| formula | method | remark | radius of the largest interstitial hole, to the nearest nucleus [Å] |
|---|---|---|---|
| the Σ33 (714)[11-2] symmetric tilt grain boundary in diamond-cubic Si | r²SCAN | may depend on the cell's size | 2.77 |